| Crystal | Space group | System | Theory | Result |
|---|---|---|---|---|
| trigonal HfZr3N4 (hafnium zirconium nitride) | P-3m1 | pressure: 12 GPa | PBEsol | density of states within about 0.4 eV of the Fermi energy 0.248 states/eV per atom |
| ThMn2 | P63/mmc | no spin | r2SCAN | density of states within about 0.4 eV of the Fermi energy 1.788 states/eV per atom |
| orthorhombic Zr2TaCo2Si3 (zirconium tantalum cobalt silicide) | Cmc2_1 | (001) biaxial strain, ε = +1.6% | PW91 | density of states within about 0.4 eV of the Fermi energy 0.654 states/eV per atom |
| TaW2MoSe8 | Pmm2 | - | GFN1-xTB (tight binding) | density of states within about 0.4 eV of the Fermi energy 0.377 states/eV per atom; shear modulus (VRH average) 32.15 GPa; Hill Young's modulus E_H 80.42 GPa; ν_VRH 0.251 |